Formula & Theory & Mean electron effective mass [electron masses] \\
\hline
2H-barium nickelate & SCAN & 1.48 \\